Computed values

FrKNaP [P-3m1] by N12-SX => theoretical bandgap 0.3 eV
Sn$_{6}$SiC [P3m1, No. 156] by rSCAN => theoretical bandgap 0.0 eV
B7N2P2As3 [Cm] by HSE06 => theoretical bandgap 1.4 eV
YNiAl$_{4}$Sn$_{2}$ [R$\bar{3}$m, No. 166], using the YNiAl$_{4}$Ge$_{2}$ cell parameters by HSE06 => theoretical bandgap 0.0 eV
ScZr$_{5}$ [Cm, No. 8], at 0.5 GPa by HSE06 => theoretical bandgap 0.0 eV
MgZn5S3Te3 [P3m1], +1.5% uniaxial strain along [11-20], other dimensions held by HSE06@PBE => theoretical bandgap 1.3 eV
NiCu$_{4}$ [I4/mmm, No. 139] by PBEsol+SOC => theoretical bandgap 0.0 eV [expt.: Cu0.8Ni0.2 (alloy): band gap 0 eV (metallic, no gap)]
Ni$_{4}$Co$_{4}$Si$_{3}$Ge [Pm, No. 6] by HSE06 => theoretical bandgap 0.0 eV